Calculated properties

At the r²SCAN+D3(BJ) level, NbBSe [#166] (uniaxial [1-100] strain of +1.5%, laterally clamped) shows an average distance from each atom to its closest neighbor of 2.298 Å, a shortest Nb nearest-neighbour distance of 2.432 Å and a maximum first-shell bond length around niobium of 2.593 Å.